DFT results

Q: What does a photovoltaic cell's simulation (drift-diffusion, with HSE06's gap and AMSET on r2SCAN's bands) give for GaAgTeS (Cc)?
A: The cell efficiency under the laser at 520 nm is 41.9 %, the fill factor under the laser at 520 nm is 85 %, the short-circuit current per watt under the laser at 520 nm is 412 mA/W and the open-circuit voltage under the laser at 520 nm is 1.19 V.

Task: estimate the a photovoltaic cell's simulation (drift-diffusion, with HSE06's gap and AMSET on r2SCAN's bands) result for Bi3LaS6 (P21/m).
Answer: cell efficiency under the laser at 520 nm 29.1 %, fill factor under the laser at 520 nm 80 %, short-circuit current per watt under the laser at 520 nm 413 mA/W and open-circuit voltage under the laser at 520 nm 0.89 V

Task: estimate the a photovoltaic cell's simulation (drift-diffusion, with HSE06's gap and AMSET on r2SCAN's bands) result for Ga2MgGeN4 (I-42m).
Answer: cell efficiency under the laser at 520 nm 0.00 %

Task: estimate the a photovoltaic cell's simulation (drift-diffusion, with HSE06's gap and AMSET on r2SCAN's bands) result for Zn2Sn2As3P (C2).
Answer: cell efficiency under the laser at 520 nm 20.8 %, fill factor under the laser at 520 nm 77 %, short-circuit current per watt under the laser at 520 nm 418 mA/W and open-circuit voltage under the laser at 520 nm 0.64 V

Task: estimate the a photovoltaic cell's simulation (drift-diffusion, with HSE06's gap and AMSET on r2SCAN's bands) result for CuGa3As2Se2 (P-4m2).
Answer: cell efficiency under the laser at 520 nm 21.9 %, fill factor under the laser at 520 nm 78 %, short-circuit current per watt under the laser at 520 nm 415 mA/W and open-circuit voltage under the laser at 520 nm 0.68 V

Task: estimate the a photovoltaic cell's simulation (drift-diffusion, with HSE06's gap and AMSET on r2SCAN's bands) result for NaNbS6 (Cc).
Answer: cell efficiency under the laser at 520 nm 0.00 %

Q: What does a photovoltaic cell's simulation (drift-diffusion, with HSE06's gap and AMSET on r2SCAN's bands) give for Tl2TeS3 (Pnma)?
A: The cell efficiency under the laser at 520 nm is 40.5 %, the fill factor under the laser at 520 nm is 85 %, the short-circuit current per watt under the laser at 520 nm is 405 mA/W and the open-circuit voltage under the laser at 520 nm is 1.18 V.

Q: What does a photovoltaic cell's simulation (drift-diffusion, with HSE06's gap and AMSET on r2SCAN's bands) give for SbSiTe3 (R-3)?
A: The cell efficiency under the laser at 520 nm is 10.9 %, the fill factor under the laser at 520 nm is 68 %, the short-circuit current per watt under the laser at 520 nm is 419 mA/W and the open-circuit voltage under the laser at 520 nm is 0.38 V.